| formula | system | method | remark | transition level above valence band of amorphous InGaZn4O7 (+2/+1) [eV] | transition level above valence band of amorphous InGaZn4O7 (+2/0) [eV] |
|---|---|---|---|---|---|
| an O vacancy near the interface of amorphous Al2O3 on amorphous InGaZn4O7 | 0.1 Å into the amorphous Al2O3 from interface 1 | HSE06 hybrid DFT | one site in one model; one charge is only metastable; a nearby site is lower; a lower state of another sort isn't counted; a lower structure may be missing; this method missed its lab check | 3.27 | 2.76 |